crystal, symmetry, case, theory, remark, result
PdPtMo, -, "thin film exposing the (110) face, thickness ≈ 11 Å, indices referred to the ordered cell, Ag substituted for the outermost Pd", HSEsol, -, electronic DOS in a window of about ±0.2 eV centered on the Fermi energy 0.451 states/eV per atom
TaRhCoZn, I-4m2, "(100) surface, 4.0 Å film", HSE12+SOC, -, electronic DOS in a window of about ±0.2 eV centered on the Fermi energy 0.339 states/eV per atom
SnVHf2Se8, "P2/m, monoclinic", "two-dimensional (2D) nanosheet, 1-layer slab", r2SCAN+rVV10, not the ground state, electronic DOS in a window of about ±0.2 eV centered on the Fermi energy 0.178 states/eV per atom; near-E_F spin polarization 55.63 %; largest single-site spin moment (m_max) 1.287 Bohr magnetons
Al3Ru4W, "I4/mmm, tetragonal", -, BEEF-vdW, -, electronic DOS in a window of about ±0.2 eV centered on the Fermi energy 0.322 states/eV per atom
MgSc3In, Cmcm, "(001) surface, 9.3 Å film", BEEF-vdW, -, electronic DOS in a window of about ±0.2 eV centered on the Fermi energy 1.363 states/eV per atom
SnIn, "I41/amd, tetragonal", -, rVV10, doubtful, electronic DOS in a window of about ±0.2 eV centered on the Fermi energy 0.485 states/eV per atom
NbMnAs, P-62m, -, HSE12s, not the ground state, electronic DOS in a window of about ±0.2 eV centered on the Fermi energy 0.352 states/eV per atom; near-E_F spin polarization -0.12 %; largest single-site spin moment (m_max) 3.933 Bohr magnetons
Sc2O, "P-3m1, trigonal", "(11-20) slab, thickness t = 4.8 Å", HSE06, -, electronic DOS in a window of about ±0.2 eV centered on the Fermi energy 0.579 states/eV per atom
CuNi2Zr, "I4/mmm, tetragonal", "(100) slab, thickness t = 3.8 Å", HSE06, -, electronic DOS in a window of about ±0.2 eV centered on the Fermi energy 0.595 states/eV per atom
NiAs-type niobium(II) sulfide, "P63/mmc, hexagonal", "(10-10) slab, thickness t = 8.5 Å", HSE12s, -, electronic DOS in a window of about ±0.2 eV centered on the Fermi energy 0.412 states/eV per atom
LaAuGe, P-6m2, "(11-20) surface, 11.0 Å film", r2SCAN+SOC, -, electronic DOS in a window of about ±0.2 eV centered on the Fermi energy 0.547 states/eV per atom
TiK2F5, "Immm, orthorhombic", -, PBEsol, -, electronic DOS in a window of about ±0.2 eV centered on the Fermi energy 0.327 states/eV per atom; near-E_F spin polarization 100 %; Voigt–Reuss–Hill shear modulus 18.25 GPa; E_Hill 47.52 GPa; largest single-site spin moment (m_max) 0.760 Bohr magnetons; Poisson's ratio (Hill) 0.302
Nb3TiCN3, "R3m, rhombohedral", "(11-20) slab, thickness t = 7.7 Å", r2SCAN+SOC, -, electronic DOS in a window of about ±0.2 eV centered on the Fermi energy 0.354 states/eV per atom
Co3PtPd, R3m, "(11-20) surface, 6.6 Å film", LDA, -, electronic DOS in a window of about ±0.2 eV centered on the Fermi energy 1.220 states/eV per atom; near-E_F spin polarization -64.47 %; largest single-site spin moment (m_max) 2.000 Bohr magnetons
Ni7Fe3, "C2/m, monoclinic", -, r²SCAN, -, electronic DOS in a window of about ±0.2 eV centered on the Fermi energy 0.643 states/eV per atom; near-E_F spin polarization -56.00 %; largest single-site spin moment (m_max) 3.188 Bohr magnetons
LaIr2GaGe, P4/nmm, -, r2SCAN+D3(BJ), -, electronic DOS in a window of about ±0.2 eV centered on the Fermi energy 0.582 states/eV per atom
V2WFe, Fm-3m, "(110) surface, 4.2 Å film", HSE12, -, electronic DOS in a window of about ±0.2 eV centered on the Fermi energy 0.686 states/eV per atom
In2ZnBa5, "Pbam, orthorhombic", "(010) slab, thickness t = 14.1 Å", PBEsol, -, electronic DOS in a window of about ±0.2 eV centered on the Fermi energy 0.858 states/eV per atom
CoRh, -, "thin film exposing the (110) face, ~9 Å slab cut parallel to {100} of the cubic parent structure, with Nb occupying the outermost Co sites", PBEsol, -, electronic DOS in a window of about ±0.2 eV centered on the Fermi energy 1.327 states/eV per atom; near-E_F spin polarization -19.27 %; largest single-site spin moment (m_max) 1.764 Bohr magnetons
Sc6C2Bi3, "I4/mmm, tetragonal", "(101) slab, thickness t = 4.3 Å", HSE06, -, electronic DOS in a window of about ±0.2 eV centered on the Fermi energy 0.667 states/eV per atom
Al2In3Ti3, "P-62m, hexagonal", "(10-10) slab, thickness t = 12.8 Å", HSE06, -, electronic DOS in a window of about ±0.2 eV centered on the Fermi energy 0.409 states/eV per atom
MgB, "R-3m, rhombohedral", "(11-20) slab, thickness t = 9.4 Å", WC, doubtful, electronic DOS in a window of about ±0.2 eV centered on the Fermi energy 0.331 states/eV per atom
Ag3Au2, -, "thin film exposing the (100) face, t ≈ 10 Å, outermost Ag atoms replaced with Cu", PBEsol, doubtful, electronic DOS in a window of about ±0.2 eV centered on the Fermi energy 0.281 states/eV per atom
Zr2CoSi2, C2/m, "(001) surface, 8.2 Å film", WC, -, electronic DOS in a window of about ±0.2 eV centered on the Fermi energy 0.888 states/eV per atom